Calculated properties

PBEsol gives ordered ScHf2As0.5P0.5 (Amm2) (1/1 superlattice) a heat of formation of -0.74 eV atom⁻¹.
PBEsol gives PdNi3 (P63/mmc) a heat of formation of 0.05 eV atom⁻¹.
HSE06 gives Ag1 As1 Eu1 (P63/mmc) (remark: doubtful: it includes the strain energy of another functional's geometry) a heat of formation of -0.89 eV atom⁻¹.
PBEsol gives rocksalt gallium(II) telluride a heat of formation of -0.23 eV atom⁻¹. In the lab, GaTe (C2/m) shows a formation enthalpy of -0.40421 eV/atom (298 K, calorimetry).
PBEsol gives Co4Rh (I4/m) a heat of formation of 0.06 eV atom⁻¹.
MACE-MPA-0 (machine-learned potential) gives ordered CoTe0.5Se0.5S (P21) (2/2 superlattice) a heat of formation of -0.27 eV atom⁻¹.
MACE-MPA-0 (machine-learned potential) gives Ba2SrMgSe2S2 (Pm) (1 + 1 superlattice) a heat of formation of -1.79 eV atom⁻¹.
BEEF-vdW gives N1 Ta2 Zr1 (P4/nmm) (remark: doubtful: it includes the strain energy of another functional's geometry) a heat of formation of -0.81 eV atom⁻¹.